Calculated properties

Compound & System & Method & Remark & ¹⁷O quadrupole coupling constant (C_Q) [MHz] \\
\hline
amorphous InGaZnO4 & O atom (bonded to 3 In and 1 Ga at 1.90 to 2.29 Å), defect-free, quenched sample 5 & HSE06 on r2SCAN geometries & such values missed their lab check; a learned potential made the glass & -3.32 \\